Simulation summary

Within DFT (PBE), 2H-SiC [P63mc] (started as wurtzite) (remark: doubtful: it includes the strain energy of another functional's geometry) is found to have an E − E(P3m1) of 3.46 meV per atom.